compound, symmetry, system, functional, ionization energy [eV]
hexagonal potassium bismuthide, No. 194, "(0001) face, film thickness 21.7 Å", HISS+SOC, 2.27
orthorhombic magnesium orthogermanate (Mg2GeO4), No. 55, "(0 1 0) face, film thickness 9.0 Å", DFT-HSE06, 7.57